| compound | space group | case | experiment | method | remark | static dielectric constant |
|---|---|---|---|---|---|---|
| CaHfGeO5 | C2/c | +3% biaxial strain in the (001) plane, other dimensions held | - | r2SCAN | - | 19.2 |
| monoclinic BaHBrCl | Pm | +0.5% biaxial strain in the (001) plane | - | r2SCAN | - | 8.3 |
| trigonal K₂InScS₄ | P3̄m1 | - | - | PBEsol | - | 13.5 |
| rhombohedral RhF₃ (rhodium(III) fluoride) | R3̄c | - | - | r2SCAN+D3(BJ)-ATM | - | 6.7 |
| K2Ba2BiSb | P-4m2 | -2.25% biaxial strain in the (100) plane | - | PBEsol | doubtful | 9.8 |
| orthorhombic Rb₃KH₄ | Cmmm | - | - | PBEsol | - | 8.5 |
| tetragonal CdHgZn₂S₄ | P4̄2m | - | - | PBEsol | doubtful | 11.8 |
| monoclinic Sr₂YSbO₆ | C2/m | - | Sr2YSbO6 (tetragonal): static permittivity 10.9 (at 1 MHz) | PBEsol | - | 19.5 |